DFT results

HSE06 gives the Ge_Pt defect in L12 InPt3 (No. 221) (sublattice concentration 1/24) a density of states within about 0.4 eV of the Fermi energy of 0.390 states/eV per atom.
HISS gives a neutral Mo vacancy (site 2 of 3) in Zr2TiMo3N6 (P312) (36-atom cell) a density of states within about 0.4 eV of the Fermi energy of 0.252 states/eV per atom.
r2SCAN predicts that the As_Ge defect (site 1 of 3) in AuPt3Ca2Ge4 (No. 21) (sublattice concentration 1/12) has a density of states within about 0.4 eV of the Fermi energy of 0.402 states/eV per atom.
r2SCAN-L predicts that a neutral Hf-on-Ge antisite in Hf2NbGe (P4/mmm) (32-atom cell) has a density of states within about 0.4 eV of the Fermi energy of 0.786 states/eV per atom.
rMS-RPBEl predicts that the V_Hf^{0} defect (site 2 of 2) in Hf4GeC2S (No. 187) (periodic cell with 32 atoms) has a density of states within about 0.4 eV of the Fermi energy of 0.274 states/eV per atom.
HSE06 predicts that CoBa3C4 (No. 2) has a density of states within about 0.4 eV of the Fermi energy of 0.282 states/eV per atom.
r2SCAN predicts that the Ga_Mo defect in A15 SnMo3 (sublattice concentration 1/24) has a density of states within about 0.4 eV of the Fermi energy of 0.563 states/eV per atom.
HSE06 predicts that the V_Ge^{0} defect in Cu2GeSe3 (No. 157) (periodic cell with 36 atoms) has a density of states within about 0.4 eV of the Fermi energy of 0.295 states/eV per atom.
optB88-vdW gives a neutral B vacancy in NbBSe (R-3m) (24-atom cell) a density of states within about 0.4 eV of the Fermi energy of 0.310 states/eV per atom.
r2SCAN gives the Zn_Co defect in ZrCo2Si2 (No. 139) (sublattice concentration 1/10) a density of states within about 0.4 eV of the Fermi energy of 0.532 states/eV per atom.
HSE06 predicts that Na substituting for Ca in SrCaCuGe2Si (Fmmm) (1 in 4) has a density of states within about 0.4 eV of the Fermi energy of 0.199 states/eV per atom.
GAM predicts that NiRh3 (No. 221) has a density of states within about 0.4 eV of the Fermi energy of 1.297 states/eV per atom, a spin polarization near the Fermi level of -25.45 % and a maximum local spin moment of 0.929 Bohr magnetons.
r2SCAN gives the Ni_Mn defect in Fe4MnB2P (No. 69) (sublattice concentration 1/4) a density of states within about 0.4 eV of the Fermi energy of 0.549 states/eV per atom, a spin polarization near the Fermi level of -27.78 %, a total magnetization of the cell of 41.1 Bohr magnetons and a maximum local spin moment of 2.760 Bohr magnetons.
PBEsol predicts that Mg substituting for Ag in Au4Ag (I4/mmm) (1 in 5) has a density of states within about 0.4 eV of the Fermi energy of 0.258 states/eV per atom.
r2SCAN gives the Pt_Pd defect (next to 10 Pd and 2 V) in Pd8V (No. 139) (sublattice concentration 1/24) a density of states within about 0.4 eV of the Fermi energy of 0.997 states/eV per atom.
HSE06 predicts that InAgZr2 (No. 123) has a density of states within about 0.4 eV of the Fermi energy of 0.654 states/eV per atom.